DFT (r2SCAN) gives Mg₂AlSbN₄ (space group Pmn2₁) (-0.75% uniaxial strain parallel to [001]) a hole effective mass m_h* harmonically averaged over directions of 1.454 m₀, a strain energy per atom of 0.510 meV atom⁻¹ and a uniaxial tensile stress (negative in compression) of -1.600 GPa.
rVV10 gives C₈H₆N₂S₆ (space group P2₁/c) (under 1.5 GPa pressure) a hole effective mass m_h* harmonically averaged over directions of 0.880 m₀.
DFT (r2SCAN) predicts that Pb₃MoO₆ (space group C2/m) (-3% (001) biaxial strain, out-of-plane dimension fixed) has a hole effective mass m_h* harmonically averaged over directions of 0.535 m₀, an optical transition energy (median) of 4.466 eV, a strain energy per atom of 20.54 meV atom⁻¹ and a direction-averaged in-plane stress σ_ip (positive for tension) of -7.094 GPa.
DFT-PBEsol predicts that SrCuSBr (space group P4/nmm) (remark: doubtful: the gap is so narrow that the bands may be inverted) has a hole effective mass m_h* harmonically averaged over directions of 0.966 m₀.
In experiments on unstrained Bi2Se3 (R-3m), the hole mass is 0.25 m_e (cyclotron mass, B perpendicular to c). DFT (r2SCAN) predicts that bismuth triselenide (Bi₂Se₃) (space group P31c) (+1% (10-10) biaxial strain) (remark: doubtful) has a hole effective mass m_h* harmonically averaged over directions of 0.568 m₀.
DFT-PBEsol predicts that La₅AgS₈ (space group I-4) (+1.6% (100) biaxial strain) (remark: doubtful) has a hole effective mass m_h* harmonically averaged over directions of 1.079 m₀.
DFT (r2SCAN) gives Ga2Al2BAs5 (space group R3m) a hole effective mass m_h* harmonically averaged over directions of 0.149 m₀.
LAK gives KBaGeO₃F (space group P-6m2) (remark: doubtful) a hole effective mass m_h* harmonically averaged over directions of 1.782 m₀.
DFT-PBEsol predicts that Al₄SnSiTe₂ (space group I-4) (with the lattice vectors of Al₄SnSiSe₂) (remark: doubtful) has a hole effective mass m_h* harmonically averaged over directions of 0.241 m₀.
r2SCAN+D3(BJ)-ATM gives CCl₂F₃I (space group Cmce) (-2.4% uniaxial strain parallel to [001]) a hole effective mass m_h* harmonically averaged over directions of 1.441 m₀, a strain energy per atom of 0.289 meV atom⁻¹ and a uniaxial tensile stress (negative in compression) of -0.148 GPa.
DFT (r2SCAN) predicts that HfSi₃O₈ (space group C2/m) has a hole effective mass m_h* harmonically averaged over directions of 1.526 m₀.
DFT (LDA) predicts that MgZn₄S₄Te (space group Imm2) has a hole effective mass m_h* harmonically averaged over directions of 0.526 m₀.
TASK gives Pd₃Ta₂S₈ (space group P-3m1) (remark: doubtful) a hole effective mass m_h* harmonically averaged over directions of 1.770 m₀.
DFT-PBEsol predicts that Ag2PdF3Br (space group Amm2) (remark: doubtful) has a hole effective mass m_h* harmonically averaged over directions of 1.554 m₀.
DFT (r2SCAN) gives MgHg₂Zn₂Se₅ (space group I-4m2) a hole effective mass m_h* harmonically averaged over directions of 0.215 m₀.
DFT (r2SCAN) predicts that Na₄GaCl₅ (space group C2/m) (+2% (001) biaxial strain, out-of-plane dimension fixed) has a hole effective mass m_h* harmonically averaged over directions of 2.368 m₀, a strain energy per atom of 2.733 meV atom⁻¹ and a direction-averaged in-plane stress σ_ip (positive for tension) of 1.151 GPa.
DFT-PBEsol gives K4MgAsP (space group R3m) a hole effective mass m_h* harmonically averaged over directions of 2.105 m₀.
DFT (r2SCAN) gives YScCu2O4 (space group P-3m1) (-1.2% biaxial strain in the (0001) plane) (remark: doubtful) a hole effective mass m_h* harmonically averaged over directions of 5.129 m₀.
DFT (r2SCAN) gives CsRbLi₂Br₄ (space group Imm2) ([100]–[010] shear strain: +1.2%) (remark: doubtful) a hole effective mass m_h* harmonically averaged over directions of 1.320 m₀.
DFT-PBEsol predicts that aluminum nitride (AlN) (space group Fm-3m) (+1.5% uniaxial strain parallel to [001]) has a hole effective mass m_h* harmonically averaged over directions of 0.611 m₀, a strain energy per atom of 2.057 meV atom⁻¹ and a uniaxial tensile stress (negative in compression) of 5.192 GPa.
DFT (LDA) gives potassium cyanide (KCN) (space group R3m) (under 10 GPa pressure) a hole effective mass m_h* harmonically averaged over directions of 2.625 m₀.
DFT (r2SCAN) predicts that monoclinic gadolinium niobate (+1% uniaxial strain parallel to [010]) has a hole effective mass m_h* harmonically averaged over directions of 1.659 m₀, a maximum local spin moment of 6.934 μB, a strain energy per atom of 0.701 meV atom⁻¹ and a uniaxial tensile stress (negative in compression) of 1.757 GPa.
v2-sregTM predicts that C32H30O8S2 (space group P-1) (at 1.5 GPa) has a hole effective mass m_h* harmonically averaged over directions of 5.832 m₀.
rVV10 gives C₃H₅N₉ (space group P-1) (+3% (001) biaxial strain) (remark: doubtful) a hole effective mass m_h* harmonically averaged over directions of 5.529 m₀.